Simulation summary

According to r2SCAN+U, orthorhombic LiNi2FeO4 (lithium nickel iron oxide) (Pmm2, orthorhombic) has a largest atomic moment of 3.92 μB, a magnetisation of 0.00 T and a lead of parallel spins over the best other order of -118 meV per magnetic atom.
According to DFT-PBE, monoclinic Gd2MnTiO6 (gadolinium manganese titanium oxide) (P21/c, monoclinic) has a largest atomic moment of 6.76 μB, a magnetisation of 0.87 T and a lead of parallel spins over the best other order of -33 meV per magnetic atom.